{"compound": "CO adsorbed on the Al/Co-terminated CoAl(110) surface", "method": "optB88-vdW//rev-vdW-DF2", "remark": "the same calculation in rev-vdW-DF2 missed its lab check on binding energies", "ΔG_ads (harmonic approximation, 200 °C, 10 Pa) [eV]": -1.06, "ΔG_ads (harmonic approximation, 300 °C, 10 Pa) [eV]": -0.83, "ΔG_ads (harmonic approximation, 400 °C, 10 Pa) [eV]": -0.60}
{"compound": "amorphous SiO2 with a surface OH density of 4.1 nm⁻²", "system": "O atom (in a molecule with no bond to the surface; bonded to C and Si) of intact adsorbed SiPh(OMe)3, at a coverage of 0.69/nm²", "method": "HSE06 ΔSCF on r²SCAN+rVV10 geometries", "remark": "its lab check passed, but had no case like this; one small patch, and a learned potential made the glass; the surface is metastable, as it has a lower form", "O 1s BE (vs. E_vac of the adsorbate-free surface, one-point calibration to experiment) [eV]": 537.96, "O 1s relative binding energy (substrate line set to zero) [eV]": -0.21}
{"compound": "aqueous [BF(OH)2-OH]⁻", "system": "before any attack on the bond shown by the dash", "method": "B3LYP-D4/C-PCM", "B-O bond distance (bond to the leaving group) [Å]": 1.460}
{"compound": "the reaction PhEt* + O* → cyclo[C(CHCH3)CHCHCHCHCH]* + OH* on Mo(111)", "system": "PhEt: ethylbenzene", "method": "rev-vdW-DF2", "C-H separation at the saddle point for the dissociating bond [Å]": 1.50, "transition-state H–O distance for the bond being formed [Å]": 1.29, "imaginary frequency of the transition state (magnitude, rigid slab) [1/cm]": 1502, "q_ads(TS), net Bader charge [e]": -2.05, "ZPE correction to E_a,fwd [eV]": -0.14}
{"compound": "otherwise H-covered Si(001) with a (2×1) reconstruction", "system": "reaction H* + Br* → HBr(g) (recombinative desorption) at the two atoms of one dimer (Si-H and Ge-Br), surface supercell of 2.36 nm²", "method": "ωB97M-V//r²SCAN+rVV10 with a CCSD(T) cluster correction", "remark": "r2SCAN+rVV10 missed its lab check on barriers; the saddle may be that of another motion", "forward reaction barrier, E_a,fwd [eV]": 2.51, "reverse barrier from the adsorbed products [eV]": 0.00, "overall activation energy, largest rise from any state to a later one, with desorption included [eV]": 2.71}
{"compound": "Cu (copper)", "space_group": "Fm-3m", "system": "atomic fluorine adsorbed on the (111) surface, non-reconstructed (557) slab, terraces 12.4 Å across, F at the (100)-type close-packed step, line density 1/(7.6 Å), F–Cu bonds: 2 to the step edge", "method": "DFT-PBEsol", "height h above the ideal (unrelaxed) step edge [Å]": 1.19, "lateral offset from the unrelaxed step edge toward the lower terrace [Å]": 0.61, "minimum F-Cu distance [Å]": 1.93}
{"compound": "amorphous Al2O3 with a surface OH density of 7.2 nm⁻²", "system": "Cl atom (bonded to Hf; accepting 3 H bonds from O) of intact adsorbed HfCp2Cl2, at a coverage of 0.90/nm²", "method": "r²SCAN+rVV10", "remark": "one small patch, and a learned potential made the glass; the surface is metastable, as it has a lower form", "chlorine–hafnium bond length [Å]": 2.68, "shortest H···acceptor distance among hydrogen bonds accepted from O [Å]": 2.12, "vertical offset Δz from the highest non-H atom of the pre-adsorption surface [Å]": -0.4}
{"compound": "the gas-phase dissociation MgH(OMe) → MgH + OCH3", "method": "B2GP-PLYP-D3(BJ)//ωB97X-D3(BJ)", "remark": "not checked against measurements", "bond dissociation energy at 0 K [eV]": 4.17}
{"compound": "reactant complex (RC) for the abstraction Al(CH3)3(g) + CH3(g) → Al(CH2)(CH3)2(g) + CH4(g)", "system": "multiplicity = 2", "method": "ωB97X-D3(BJ)", "S_rel (298 K, 1 bar, separated reactants as zero) [J/(mol K)]": -124.6, "bond length d_Al–C of the additional bond between the two reacting species [Å]": 2.50, "MBO(Al–C) for the additional bond between reactants 1 and 2": 0.35, "Σq_Hirshfeld (atoms of reactant 1) [e]": -0.17, "net spin population on the first reactant fragment": 0.17}
{"compound": "SiI3CH3 adsorbed on C49 TiSi2(021) with Si termination (a < c < b setting)", "method": "rev-vdW-DF2", "ZPE change on adsorption [eV]": 0, "q_ads (Bader) [e]": -0.06, "adsorption-induced work function change at a coverage of one adsorbate per 1.36 nm² [eV]": -0.35, "top harmonic vibrational frequency of the adsorbed species [1/cm]": 3030}
{"compound": "tetragonal (P42/nmc) phase of HfO2 doped with Al on 12.5% of cation sites, with 3.12% of the O sites vacant for charge compensation", "system": "epitaxial constraint: polar phase (001), biaxial strain +2%, orientation of lowest energy for this phase, 1 SQS, Hf28Al4O62", "method": "r²SCAN+rVV10", "remark": "this method missed its lab check; the tetragonal cell is distorted, and is tetragonal only on average", "mean static k value at fixed strain": 25.5, "out-of-plane static permittivity at fixed strain, fourfold axis in plane": 26.6, "lowest principal static dielectric constant at constant strain": 18.3, "intermediate principal low-frequency dielectric constant at constant strain, ionic plus electronic": 25.8, "highest principal component of the static clamped-strain permittivity": 32.3}
{"compound": "InGaZnO4 in a low-density amorphous state at 5.24 g/cm³", "system": "O atom (bonded to 2 In and 2 Zn; 3.56 Å from the defect) at an O vacancy (charge +2; the missing O was bonded to 1 In, 1 Ga and 1 Zn; nearest metals In at 2.2 Å, Zn at 2.2 Å, Ga at 2.8 Å, Zn at 3.1 Å and In at 3.5 Å)", "method": "DFT-r2SCAN", "remark": "not checked against measurements; a learned potential made the glass; includes a lasting rearrangement of the glass; without the cell's charged background, about 0.2 eV higher per unit of positive charge; with the core hole its sign may differ", "O 1s binding energy shift in the initial-state approximation, relative to the O mean in the pristine film [eV]": -0.35, "initial-state contribution to the O 1s binding energy shift, referenced to the same atom with no defect present [eV]": -0.03}